We ran DFT-r2SCAN on Ti5Sb (Cmmm, no. 65) and found that its unit cell dimension a is 4.039 Å, its b-axis length is 13.18 Å, its unit cell dimension c is 3.988 Å, its density is 5.651 g/cm^3, its mean distance to the closest neighbouring atom is 2.838 Å and its shortest interatomic distance is 2.838 Å.

We ran DFT-PBEsol on Na4NpO5 (I4/m) and found that its unit cell dimension a is 7.532 Å and its unit cell dimension c is 4.584 Å. In the lab, it shows a = 7.515, c = 4.597 Å (β).

We ran DFT-r2SCAN on RaPo (Fm-3m, no. 225) and found that its unit cell dimension a is 7.399 Å.

We ran DFT-HSE06 on a Cd-for-Zn substitution in stannite CuZn2InS4 (I-42m, no. 121) (6.25% Cd) and found that its unit cell dimension a is 5.501 Å, its unit cell dimension c is 11.05 Å, its average distance from the dopant site to its 4 nearest neighbors is 2.519 Å and its relative change in volume per atom is 0.790 %.

When a Ta-for-Hf substitution in a sheet of HfTiS2Se2 (1 in 6) is calculated with DFT-r2SCAN, the unit cell dimension a is 3.588 Å, the b-axis length is 6.212 Å, the z_max − z_min of the atomic positions is 3.021 Å, the average distance from the dopant site to its 6 nearest neighbors is 2.520 Å and the relative change in area per atom is -1.179 %.

We ran DFT-r2SCAN on a N-for-C substitution (next to 6 Ta) in ordered Ta0.5Nb0.5C (R-3m, no. 166) (25% N) and found that its unit cell dimension a is 3.158 Å, its unit cell dimension c is 30.95 Å, its average distance from the dopant site to its 6 nearest neighbors is 2.286 Å and its relative change in volume per atom is -0.569 %.

When a Cr-for-Cd substitution in stannite copper cadmium germanium selenide (1 in 4) is calculated with DFT-r2SCAN, the unit cell dimension a is 5.780 Å, the unit cell dimension c is 10.94 Å, the average distance from the dopant site to its 4 nearest neighbors is 2.535 Å and the relative change in volume per atom is -1.036 %.

When ZnCr2Te4 (Fd-3m, no. 227) is calculated with DFT-r2SCAN, the unit cell dimension a is 11.41 Å.

When Mg2CoSn (P63/mmc) is calculated with DFT-r2SCAN, the unit cell dimension a is 4.392 Å, the unit cell dimension c is 8.657 Å, the density is 5.197 g/cm^3, the mean distance to the closest neighbouring atom is 2.681 Å and the shortest interatomic distance is 2.535 Å.

When Mg6Ir (Cmcm) is calculated with DFT-r2SCAN, the unit cell dimension a is 8.383 Å, the b-axis length is 7.383 Å and the unit cell dimension c is 9.138 Å.

We ran DFT-r2SCAN on Cd2SnGeAs4 (I-42m, no. 121) and found that its unit cell dimension a is 5.905 Å and its unit cell dimension c is 12.29 Å.

When a Cl-for-S substitution (4-fold site) in trivanadium tetrasulfide (V3S4) (P63/m, no. 176) (6.25% Cl) is calculated with DFT-r2SCAN, the unit cell dimension a is 9.149 Å, the unit cell dimension c is 3.222 Å, the average distance from the dopant site to its 4 nearest neighbors is 2.496 Å and the relative change in volume per atom is 0.573 %.